Co6TiGe3Si3 [P6mm] was studied in PBEsol, where its electronic DOS in a window of about ±0.4 eV centered on the Fermi energy equals 0.714 states/eV per atom, its electron spin polarization in an energy window around EF equals -0.65 % and its largest on-site spin moment equals 0.153 μ_B.
VPt3Se8 [P2/m] was studied in r2SCAN+rVV10, where its electronic DOS in a window of about ±0.4 eV centered on the Fermi energy equals 0.279 states/eV per atom, its electron spin polarization in an energy window around EF equals 39.66 % and its largest on-site spin moment equals 1.725 μ_B.
Within PBEsol+SOC, pyrite PdSe2 (-3% [111] uniaxial strain) is found to have an electronic DOS in a window of about ±0.4 eV centered on the Fermi energy of 0.560 states/eV per atom.
TiZr2HfSi8 [Cm] (applied [001]–[010] shear of +2.25%) was studied in LDA, where its electronic DOS in a window of about ±0.4 eV centered on the Fermi energy equals 0.269 states/eV per atom.